DFT results

At the DD-r2SCAN level, the (V_O + F_O) complex in α-quartz SiO2 (N↑ − N↓ equivalent to 0 μB at q = +1 and 1 μB at q = 0) (remark: one vibration describes it poorly; such barriers missed their lab check, and real ones can be far lower) shows a hole capture barrier from Marcus theory (initial charge state 0) of 1.92 eV.
At the DD-r2SCAN level, the (Ta_Hf + N_O) complex in monoclinic HfO2 (O site surrounded by 4 Hf atoms averaging 2.20 Å away, m_tot(q = 0) = 0 μB, m_tot(q = -1) = 1 μB) (remark: such barriers missed their lab check, and real ones can be far lower) shows a Marcus activation energy for electron capture by the defect in charge state 0 of 0.01 eV.
At the HSE06 level, the point defect Ag_i in alpha-Al2O3 (N↑ − N↓ equivalent to 1 μB at q = +2 and 0 μB at q = +1) (remark: the same atoms are lower as another defect; such barriers missed their lab check, and real ones can be far lower) shows a hole capture barrier from Marcus theory (initial charge state +1) of 0.07 eV.
At the HSE06 level, the point defect Ni_La in hexagonal La2O3 (space group P-3m1) (N↑ − N↓ equivalent to 1 μB at q = -2 and 0 μB at q = -3) (remark: it has rearranged away from the named sites; a lower electronic state was found; the carrier changes its orbital on the way; the host also self-traps holes; such barriers missed their lab check, and real ones can be far lower) shows a hole capture barrier from Marcus theory (initial charge state -3) of 1.71 eV.
According to r²SCAN, the (V_C + As_C) complex in C (space group Fd-3m) (N↑ − N↓ equivalent to 2 μB at q = +1 and 1 μB at q = 0) (remark: from an extrapolated curve; such barriers missed their lab check, and real ones can be far lower) has a hole capture barrier from Marcus theory (initial charge state 0) of 0.15 eV.
At the DD-r2SCAN level, the (H_i + Mo_In) complex in bixbyite In2O3 (space group Ia-3) (In site surrounded by 6 O atoms averaging 2.19 Å away, m_tot(q = +3) = 1 μB, m_tot(q = +2) = 2 μB) (remark: a lower electronic state was found; the pair isn't bound at some charges; the host also self-traps holes; such barriers missed their lab check, and real ones can be far lower) shows a hole capture barrier from Marcus theory (initial charge state +2) of 0.31 eV.
At the HISS level, interstitial vanadium next to a substitutional Au dopant in Si-I (N↑ − N↓ equivalent to 1 μB at q = +1 and 2 μB at q = 0) (remark: may be a broken-symmetry spin state; the carrier changes its orbital on the way; such barriers missed their lab check, and real ones can be far lower) shows a Marcus activation energy for electron capture by the defect in charge state +1 of 1.54 eV and a hole capture barrier from Marcus theory (initial charge state 0) of 0.18 eV.
According to r²SCAN, Re on Ga's site in β-Ga2O3 (space group C2/m) (on the Ga site with 4 O neighbours at a mean 1.84 Å, net spin 0 μB at charge +4 and 1 μB at charge +3, in a metastable form at charge +3) (remark: one vibration describes it poorly; such barriers missed their lab check, and real ones can be far lower) has a Marcus activation energy for electron capture by the defect in charge state +4 of 0.39 eV.
According to HISS, Sc on Si's site in 3C-SiC (space group F-43m) (net spin 0 μB at charge +1 and 1 μB at charge 0) (remark: the spin is unsure; may be a broken-symmetry spin state; other motions may carry the capture; such barriers missed their lab check, and real ones can be far lower) has a Marcus activation energy for electron capture by the defect in charge state +1 of 1.83 eV.
At the HISS level, the point defect Ta_i in hexagonal GaN (total magnetic moment 1 μB for q = +4 and 0 μB for q = +3, metastable configuration at q = +4) (remark: the same atoms are lower as another defect; an unsure charge correction; such barriers missed their lab check, and real ones can be far lower) shows a Marcus activation energy for electron capture by the defect in charge state +4 of 1.46 eV, a classical hole capture barrier at charge +3 from the configuration coordinate diagram of 0.03 eV and a hole capture barrier from Marcus theory (initial charge state +3) of 0.02 eV.
According to DD-r2SCAN, the point defect Re_Mo in molybdenite (MoS2) (space group P6_3/mmc) (N↑ − N↓ equivalent to 0 μB at q = +1 and 1 μB at q = 0) (remark: the carrier changes its orbital on the way; such barriers missed their lab check, and real ones can be far lower) has a Marcus activation energy for electron capture by the defect in charge state +1 of 0.06 eV, a classical hole capture barrier at charge 0 from the configuration coordinate diagram of 0.51 eV and a hole capture barrier from Marcus theory (initial charge state 0) of 0.85 eV.
According to HISS, the point defect V_S in tungstenite (WS2) (space group P6_3/mmc) (N↑ − N↓ equivalent to 0 μB at q = 0 and 1 μB at q = -1) (remark: such barriers missed their lab check, and real ones can be far lower) has a Marcus activation energy for electron capture by the defect in charge state 0 of 0.58 eV and a hole capture barrier from Marcus theory (initial charge state -1) of 1.94 eV.
At the DD-r2SCAN level, Hf on In's site next to interstitial O in InGaZnO4 (space group P2/m) (with its cations ordered, on the In site with 6 O neighbours at a mean 2.19 Å, net spin 0 μB at charge +1 and 1 μB at charge 0, in a metastable form at charge +1) (remark: a lower electronic state was found; one charge is never the lowest (negative U); from an extrapolated curve; such barriers missed their lab check, and real ones can be far lower) shows a Marcus activation energy for electron capture by the defect in charge state +1 of 0.30 eV and a hole capture barrier from Marcus theory (initial charge state 0) of 0.00 eV.
At the DD-r2SCAN level, the point defect O_i in cubic Y2O3 (space group Ia-3) (total magnetic moment 0 μB for q = 0 and 1 μB for q = -1, metastable configuration at q = 0) (remark: a lower electronic state was found; one charge is never the lowest (negative U); one vibration describes it poorly; from an extrapolated curve; such barriers missed their lab check, and real ones can be far lower) shows a Marcus activation energy for electron capture by the defect in charge state 0 of 0.00 eV.
According to HISS, the (C_Si + B_Si) complex in beta-Si3N4 (total magnetic moment 2 μB for q = +1 and 1 μB for q = 0, metastable configuration at q = 0) (remark: such barriers missed their lab check, and real ones can be far lower) has a hole capture barrier from Marcus theory (initial charge state 0) of 0.00 eV.
According to HISS, Fe on Mg's site in MgO (space group Fm-3m) (net spin 4 μB at charge +2 and 5 μB at charge +1) (remark: from an extrapolated curve; such barriers missed their lab check, and real ones can be far lower) has a hole capture barrier from Marcus theory (initial charge state +1) of 0.20 eV.
According to DD-r2SCAN, a vanadium atom occupying a B lattice site in cubic BAs (total magnetic moment 2 μB for q = 0 and 3 μB for q = -1, metastable configuration at q = -1) (remark: such barriers missed their lab check, and real ones can be far lower) has a Marcus activation energy for electron capture by the defect in charge state 0 of 0.00 eV and a hole capture barrier from Marcus theory (initial charge state -1) of 2.30 eV.
According to r²SCAN, Tc on Ti's site in rutile TiO2 (space group P42/mnm) (net spin 1 μB at charge +2 and 2 μB at charge +1) (remark: depends on the cell's size; such barriers missed their lab check, and real ones can be far lower) has a Marcus activation energy for electron capture by the defect in charge state +2 of 0.11 eV.
According to DD-r2SCAN, the point defect Na_Al in wurtzite AlN (N↑ − N↓ equivalent to 1 μB at q = -1 and 0 μB at q = -2) (remark: such barriers missed their lab check, and real ones can be far lower) has a hole capture barrier from Marcus theory (initial charge state -2) of 0.72 eV.
According to r²SCAN, a vacancy of O next to a vacancy of O in HfZrO4 (space group Pc) (on the O site with 2 Hf + 1 Zr neighbours at a mean 2.11 Å and the O site with 2 Hf + 2 Zr neighbours at a mean 2.19 Å, net spin 0 μB at charge +2 and 1 μB at charge +1) (remark: a lower electronic state was found; such barriers missed their lab check, and real ones can be far lower) has a Marcus activation energy for electron capture by the defect in charge state +2 of 0.02 eV.